When the aqueous [Ru(C6H5N3)(H2O)5]³⁺ ion (octahedral, doublet, ligand bound by 1 ring N, protonated at ring N; ligand, in any protonation state: benzotriazole) is calculated with B3LYP-D4/C-PCM with 12 explicit outer waters (remark: a structure keeps a stray imaginary mode), the mean bond length from Ru to the ligand's ring N is 2.013 Å, the mean bond length from Ru to water is 2.065 Å, the number of hydrogen bonds donated to the outer waters is 11 and the number of hydrogen bonds accepted from the outer waters is 1.
We ran B3LYP-D4/C-PCM with 12 explicit outer waters on [Ru(CH3N5)(OH)2(H2O)3]+ (solvent: water) (octahedral, doublet, ligand bound by 1 ring N, protonated at ring N; ligand, in any protonation state: 5-aminotetrazolate) and found that its mean bond length from Ru to the ligand's ring N is 2.041 Å, its mean bond length from Ru to hydroxide is 1.981 Å, its mean bond length from Ru to water is 2.123 Å, its number of hydrogen bonds donated to the outer waters is 7 and its number of hydrogen bonds accepted from the outer waters is 3.